| Crystal | Functional | Result |
|---|---|---|
| substitutional B on Si site 1 of plane 3, with 4 Si nearest neighbors, in sample 3 of an amorphous Zr0.50Si0.50 contact to Si | r2SCAN (VASP, relaxed, k points: 4) | segregation energy from the bulk -0.468 eV; shift of the electron barrier 0.577 eV; volume added by the dopant -10.9 Å³ |
| P for Si in plane 1 (site 2, with 2 Ti, 2 Ge and 2 Si as neighbours) at a contact of amorphous Ti0.33(Si,Ge)0.67 on Si0.5Ge0.5, sample 4 | PET-MAD (a learned potential, unrelaxed) | segregation energy from the bulk -0.293 eV |
| substitutional Se_Si on the film side of the a-Ti0.50(Si,Ge)0.50/Si0.5Ge0.5 interface (wide sample 9, site 37, coordination: 6 Ti + 1 Si) | PET-MAD (a learned potential, unrelaxed) | segregation energy from the bulk -2.60 eV |
| arsenic replacing silicon at site 2 (surrounded by 1 Ti and 4 Si) in atomic plane 2 of sample 26 of an amorphous Ti0.50Si0.50 contact on silicon | HSE06+SOC | segregation energy from the bulk -0.554 eV; shift of the electron barrier -0.106 eV |
| Ga-for-Si substitution in layer 2 of a-Ti0.62(Si,Ge)0.38/Si0.5Ge0.5 interface sample 3 (site 1, NN: 1 Ge + 3 Si) | PET-MAD (a learned potential, unrelaxed) | segregation energy from the bulk 0.0656 eV |
| Al for Si in plane 2 (site 4, with 1 Ti and 4 Si as neighbours) at a contact of amorphous Ti0.50Si0.50 on Si, sample 4 | r2SCAN (VASP, relaxed) | segregation energy from the bulk -0.996 eV; shift of the electron barrier 0.248 eV; volume added by the dopant 0.204 Å³ |
| P_Si in the film at the a-Ti0.50Si0.50/Si interface (sample 14, site 4, neighbors: 5 Ti, 3 Si) | PET-MAD (a learned potential, unrelaxed) | segregation energy from the bulk -0.297 eV |
| substitutional S on Si site 1 of plane 3, with 4 Si nearest neighbors, in sample 11 of an amorphous Ti0.50Si0.50 contact to Si | PET-MAD (a learned potential, unrelaxed) | segregation energy from the bulk -0.687 eV |
| Sn for Si in the film (site 4, with 7 Ti and 3 Si as neighbours) at a contact of amorphous Ti0.50Si0.50 on Si, sample 3 | r2SCAN (VASP, relaxed) | segregation energy from the bulk 1.19 eV; shift of the electron barrier 0.0167 eV; volume added by the dopant 8.83 Å³ |
| S for Si in the film (site 23, with 7 Ti, 1 Ge and 1 Si as neighbours) at a contact of amorphous Ti0.50(Si,Ge)0.50 on Si0.5Ge0.5, wide sample 3 | r2SCAN (VASP, relaxed) | segregation energy from the bulk -2.80 eV; shift of the electron barrier 0.00273 eV; volume added by the dopant 0.425 Å³ |
| substitutional In on Si site 4 of plane 2, with 4 Si nearest neighbors, in sample 20 of an amorphous Ti0.50Si0.50 contact to Si | PET-MAD (a learned potential, unrelaxed) | segregation energy from the bulk -0.518 eV |
| Sb impurity occupying Si site 1 in layer 4 of an amorphous Ti0.50(Si,Ge)0.50 contact to Si0.5Ge0.5 (1 Ge and 3 Si neighbors, wide sample 6) | r2SCAN (VASP, relaxed) | segregation energy from the bulk -0.616 eV; shift of the electron barrier -0.410 eV; volume added by the dopant 10.9 Å³ |
| selenium replacing germanium at site 3 (surrounded by 1 Ti and 3 Ge) in atomic plane 1 of sample 3 of an amorphous Ti0.50Ge0.50 contact on germanium | PET-MAD (a learned potential, unrelaxed) | segregation energy from the bulk -1.69 eV |
| antimony replacing silicon at site 4 (surrounded by 2 Hf and 4 Si) in atomic plane 2 of sample 3 of an amorphous Hf0.50Si0.50 contact on silicon | PET-MAD (a learned potential, unrelaxed) | segregation energy from the bulk 0.301 eV |
| substitutional P on Si site 3 of plane 3, with 4 Si nearest neighbors, in sample 2 of an amorphous Co0.50Si0.50 contact to Si | r2SCAN (our DFT code, on VASP's structure) | segregation energy from the bulk -0.653 eV; shift of the electron barrier -0.582 eV |
| C_Si point defect in layer 1 of Si0.5Ge0.5/a-Ti0.50(Si,Ge)0.50 interface sample 9 (site 2, coordination environment: 1 Ti, 2 Ge, 2 Si) | r2SCAN (our DFT code, on VASP's structure) | segregation energy from the bulk 0.139 eV; shift of the electron barrier 0.116 eV |
| substitutional Ga on Si site 4 of plane 3, with 4 Si nearest neighbors, in sample 14 of an amorphous Ti0.50Si0.50 contact to Si | HSE06 (our DFT code, unrelaxed) | segregation energy from the bulk -1.03 eV; shift of the electron barrier 0.416 eV |
| B substituting for Ge in the film of an amorphous Ti0.33(Si,Ge)0.67 contact on Si0.5Ge0.5 (site 1, 1 Ti and 4 Ge neighbors, sample 2) | PET-MAD (a learned potential, unrelaxed) | segregation energy from the bulk 0.133 eV |
| P at film void site 2 (neighbors Zr ×3, Si ×3) in a-Zr0.50Si0.50/Si contact stack sample #2 | r2SCAN (VASP, relaxed) | segregation energy from the bulk -1.40 eV; shift of the electron barrier 0.0975 eV; volume added by the dopant 4.47 Å³ |
| indium interstitial at site 2, surrounded by 6 Ge and 1 Si atoms, in an amorphous Ti0.50(Si,Ge)0.50 contact layer on Si0.5Ge0.5 (sample 11) | PET-MAD (a learned potential, unrelaxed) | segregation energy from the bulk -0.544 eV |
| boron impurity in an open-volume site of an amorphous Ti0.50Si0.50 contact film on silicon (site 1, empty coordination shell, sample 8) | r2SCAN (VASP, relaxed) | segregation energy from the bulk -0.736 eV; shift of the electron barrier 0.173 eV; volume added by the dopant -0.298 Å³ |
| carbon replacing silicon at site 1 (surrounded by 2 Ti and 5 Si) in atomic plane 1 of sample 17 of an amorphous Ti0.50Si0.50 contact on silicon | PET-MAD (a learned potential, unrelaxed) | segregation energy from the bulk 0.341 eV |
| Se_Si in the film at the a-Ti0.50Si0.50/Si interface (sample 21, site 10, neighbors: 7 Ti, 2 Si) | r2SCAN (VASP, relaxed, k points: 4) | segregation energy from the bulk -1.40 eV; shift of the electron barrier -0.0578 eV; volume added by the dopant 4.93 Å³ |
| antimony replacing silicon at site 2 (surrounded by 2 Ti and 4 Si) in atomic plane 2 of sample 9 of an amorphous Ti0.50Si0.50 contact on silicon | r2SCAN (VASP, relaxed, spin orbit: False) | segregation energy from the bulk -0.3 eV; shift of the electron barrier -0.0211 eV; volume added by the dopant 11.6 Å³ |